When amorphous Ti$_{35}$Al$_{15}$N$_{50}$ with one Ti atom replaced by Mg (averaged over the different sites) is calculated with RPBE on r²SCAN geometries (remark: not checked against measurements; a learned potential made the glass; some hops end in hardly any well; sites were chosen for an easy hop of the host's atom), the energy barrier for hopping into an adjacent Ti vacancy is 0.30 eV.

When an O atom (bonded to 3 In and 1 Zn; 2.87 Å from the defect) at interstitial H (charge +1; as a hydroxyl; nearest metals Zn at 2.4 Å, In at 2.5 Å, Zn at 2.5 Å, In at 2.9 Å and Zn at 3.1 Å) in a-InZnO (In:Zn = 2:1) is calculated with r2SCAN meta-GGA (remark: such values missed their lab check; a learned potential made the glass), the ¹⁷O NMR quadrupolar coupling parameter C_Q is 3.41 MHz and the electric-field-gradient (EFG) asymmetry η is 0.52.

We ran r²SCAN+rVV10 on the reaction Si-CH3 + CH3OH → Si-OCH3 + CH4 of one molecule with one Si-CH3 bond in OSG (SiCOH) with one methyl group per Si atom (modeled as Si$_{22}$C$_{22}$O$_{33}$H$_{66}$) (at one 1.85 Å Si–C linkage selected for a low-energy final state, target Si bonded to 3 O and 1 C, leaving C to 3 H and 1 Si, with Si–C–X angles of 111°, 111° and 112°) (remark: the glass is a bond-switching model) and found that its ZPVE contribution to the reactant-complex energy (w.r.t. the infinitely separated molecule and glass) is 0.07 eV, its transition-state ΔZPE with respect to the free molecule and the bare glass is -0.07 eV and its reaction zero-point correction ΔZPE (vs. free gas and empty glass, by-product outgassed) is -0.01 eV.

We ran r²SCAN+rVV10 on the reaction Ge2H6(g) → GeH3* + GeH3* (dissociative adsorption) at the two atoms of one dimer (bare Si and bare Si) on (001)-(2×1) surface of Si$_{0.25}$Ge$_{0.75}$ strained to silicon (−3.0%), hydrogen-terminated away from the reaction site (periodic surface cell, 2.36 nm²) (remark: one random arrangement of the alloy) and found that its distance between Ge and Si at the transition state, the shorter of two bonds the reaction forms is 2.76 Å, its distance between Ge and Si at the transition state, the longer of two bonds the reaction forms is 3.32 Å, its transition-state interatomic distance of the Ge–Ge bond broken in the reaction is 2.62 Å and its lower bound on the magnitude of the imaginary frequency at the transition state is 108 1/cm.

When Nb$_{\mathrm{Hf}}$–Zr$_{\mathrm{Hf}}$ in baddeleyite-type HfO$_2$ (charge +1, atom: Zr with 7 O at 2.04 to 2.25 Å, part of the defect) is calculated with PBEsol ΔSCF on r²SCAN geometries (remark: such values missed their lab check, which had only other elements), the Zr 3d core-level binding energy shift relative to substitutional Zr on the Hf site in charge state 0 is 0.24 eV.

When Ru(EtCp)2 adsorbed on bare β-Ga2O3(010) (associative (non-dissociative) adsorption at 0.73 nm⁻²) is calculated with RPBE-D3//r²SCAN+rVV10 (remark: not checked against measurements; the surface is metastable, as it has a lower form), the E$_{ad}$ (negative values indicate attraction to the surface) is -1.20 eV.

We ran r²SCAN+rVV10 on an antiparallel bilayer of CdI2-type ZnCl2 on PtS2 with its upper layer shifted 7/12 of the cell's long diagonal from AbC CbA stacking (sites lettered from the bottom, anions in capitals, strained to a common lattice, AbC AcB is at 1/3) (remark: not checked against measurements) and found that its E$_{tot}$ − E$_{tot}$(AbC AcB stacking) is 6.12 meV per unit cell, its spacing of the atomic planes bounding the van der Waals gap is 3.170 Å and its potential step (top vacuum minus bottom vacuum) is 124.7 mV.

When 7.2 O per nm² adsorbed on fully Cl-capped Ge(111) (one Cl on every topmost Ge) (1.25 nm^2 surface supercell) is calculated with r²SCAN+rVV10 (remark: a rebuilt layer, which a real surface needn't reach), the mean net atomic charge (Bader) before modification, surface Ge that gains 1 added O neighbors is -0.01 e, the Q$_{Bader}$ (mean, after modification) of surface Ge bonded to 1 added O is 0.66 e, the mean d(Ge–Ge) of intact back bonds, pre-modification, surface Ge receiving 1 added O is 2.450 Å and the mean Ge–Ge back-bond length after modification, intact back bonds of surface Ge bonded to 1 added O is 2.429 Å.

When a Ta$_{\mathrm{i}}$ center in GaAs (most favourable atomic arrangement for each defect charge) is calculated with r2SCAN meta-GGA, the ε(+/2+) − E$_v$ is 0.65 eV, the shift per unit pressure of the (+2/+1) defect level measured from the valence band edge, E$_T$ − E$_V$ is -17 meV/GPa and the pressure coefficient of E$_C$ − ε(+2/+1) is 128 meV/GPa.

We ran harmonic transition-state theory on RPBE//rev-vdW-DF2 on the reaction SiI* + H* → HI* + Si* on Si-terminated TaSi2(10-12) precovered with 7.9 Si per nm² (cell cross-section 1.53 nm^2) and found that its log10 of the reverse rate constant in s⁻¹ at 300 °C, per site at unit coverages is 10.9.

We ran binary-encounter-Bethe (BEB) theory on Hartree-Fock orbitals with an ωB97M-V threshold on gaseous TiCl3(hmds) (name: (bis(trimethylsilyl)amido)trichlorotitanium) (remark: not checked against measurements) and found that its electron-impact total ionization cross section (TICS) at 70 eV is 35.8 Å², its electron-impact total ionization cross section (TICS) at 100 eV is 34.7 Å², its electron-impact total ionization cross section (TICS) at 200 eV is 27.4 Å², its electron-impact total ionization cross section (TICS) at 500 eV is 15.9 Å² and its electron-impact total ionization cross section (TICS) at 1000 eV is 9.62 Å².

We ran binary-encounter-Bethe (BEB) theory on G0W0 levels//ωB97X-D3(BJ) on gaseous Sb(NMe2)2 (name: bis(dimethylamido)antimony) (remark: this method missed its lab check) and found that its peak electron-impact TICS is 22.8 Å².